## bare Si(001)-(2×1) surface, biaxial strain −1.5%, neutral N atom on Si's site, A = 2.29 nm² per surface cell
r²SCAN+rVV10 results
remark: includes a rearrangement of the surface; the dopant has lost some of that site's bonds
mean length of the N atom's bonds to the host (in the second atomic layer): 1.81 Å